DFT-r2SCAN run on orthorhombic CuAl5 (space group #47), in the unit cell of AgAl5 finished: electron-phonon coupling constant λ = 0.559, electrons' mean free path at 300 K = 12.18 nm
DFT-r2SCAN run on cubic Ti2MoNi (space group #225) finished: electron-phonon coupling constant λ = 0.130, electrons' mean free path at 300 K = 13.23 nm
DFT-r2SCAN run on monoclinic Nb2W2CN3 (space group #6) finished: electron-phonon coupling constant λ = 0.271, electrons' mean free path at 300 K = 10.84 nm
DFT-r2SCAN run on orthorhombic Ir3Au (space group #65) finished: electron-phonon coupling constant λ = 0.673, electrons' mean free path at 300 K = 3.113 nm
DFT-r2SCAN run on tetragonal Hf2Ge (space group #140), under uniaxial strain of +4.5% in the [100] direction, other dimensions fixed finished: electron-phonon coupling constant λ = 0.349, electrons' mean free path at 300 K = 8.878 nm
DFT-r2SCAN run on ZrCuZn2 (space group F-43m), on the lattice of ZrAuZn2 (remark: doubtful) finished: electron-phonon coupling constant λ = 0.591
DFT-r2SCAN run on cubic Nb2Ru6B (space group #225) finished: electron-phonon coupling constant λ = 0.433, electrons' mean free path at 300 K = 8.005 nm
DFT-r2SCAN run on cubic W3Mo (space group #223) finished: electron-phonon coupling constant λ = 0.254, electrons' mean free path at 300 K = 11.71 nm
DFT-PBEsol run on Au3Ag (space group Cmmm) finished: electron-phonon coupling constant λ = 0.164, electrons' mean free path at 300 K = 35.77 nm
DFT-r2SCAN run on orthorhombic Lu2AlSi2 (space group #71) finished: electron-phonon coupling constant λ = 0.378, electrons' mean free path at 300 K = 8.146 nm
DFT-r2SCAN run on cubic Ta3W5 (space group #229) finished: electron-phonon coupling constant λ = 0.197, electrons' mean free path at 300 K = 22.28 nm
DFT-PBEsol run on cubic ZrCu5 (space group #216) finished: electron-phonon coupling constant λ = 0.480, electrons' mean free path at 300 K = 3.358 nm
DFT-PBEsol run on orthorhombic Ti3PtB4 (space group #47), in the unit cell of V3PtB4 finished: electron-phonon coupling constant λ = 0.849, electrons' mean free path at 300 K = 5.465 nm
DFT-PBEsol run on TiMo (space group Amm2) finished: electron-phonon coupling constant λ = 0.609, electrons' mean free path at 300 K = 3.008 nm
DFT-r2SCAN run on Ta3Al (space group Cmcm) finished: electron-phonon coupling constant λ = 0.298, electrons' mean free path at 300 K = 5.636 nm
DFT-PBEsol run on Sc3TiZn4 (space group P4/mmm) (remark: doubtful) finished: electron-phonon coupling constant λ = 0.288